Simulation summary

r2SCAN gives Sr3CdO4 (#65) a calculated least direct gap of 2.78 eV.
r2SCAN predicts that CaY2Pd (#123) has an electrons per atom (filled shells, Y 4d) of 2.0, a band centre from the Fermi level (filled shells, Y 4d) of -1.65 eV, an electrons per atom (filled shells, Pd 4d) of 9.3 and a band centre from the Fermi level (filled shells, Pd 4d) of -3.55 eV.
r2SCAN+rVV10 gives C6H14ClNO6 (#4) an electron mass (along b) of 8.3 m_e and an electron mass (along a) of 12 m_e.
HSE06 predicts that Mg(BF4)2 (#15) has a calculated least direct gap of 10.64 eV and a calculated band gap with spin-orbit coupling of 10.63 eV.